First-principles data

With PBEsol, we obtain for TiW4 (Fmmm) a volume of 15.7 Å³ per atom.

With PET-MAD-S 1.6 (machine-learned potential), we obtain for BaSr3Si8 (R32) a volume of 23.8 Å³ per atom.